Crystal  Space group  System  Method  Remark  Result
H2MnP2O7  C2/c, No. 15  Ge dopant on a P site, 1 out of 8  PBEsol  -  total magnetic moment per cell 19 μ_B; largest single-site spin moment (m_max) 4.144 μ_B
TiSi3TaC5  P3m1  neutral Li interstitial, 40-atom cell, from the pure elements  HSE06  doubtful: it includes the strain energy of another functional's geometry  E_f 0.49 eV
GdInO3  Pnma  neutral Gd vacancy, 40-atom cell  r2SCAN  -  calculated maximum gap around the Fermi energy 2.829 eV; calculated highest occupied to lowest unoccupied eigenvalue gap 0.000 eV
Sr4Bi2O  I4mm  (100) surface, 12.4 Å film  vdW-DF3-opt2  -  vacuum work function 3.21 eV